Calculated properties

With rev-vdW-DF2, we obtain for the band of the symmetric C-H stretch of CH3 bonded to N (2 modes per cell) at the reacting site after the step O-HfCl3* + Me2NNH2 → O-HfCl2(NHNMe2)* + HCl (earlier: HfCl4 binds at O-H and loses Cl as HCl) on α-cristobalite SiO$_2$(101) surface with 4.9 single silanol groups per nm² (1.6 nm² cell) (remark: such values missed their lab check in r2SCAN+rVV10; the product may have lower forms) an intensity-weighted average harmonic wavenumber of 2913 cm-1.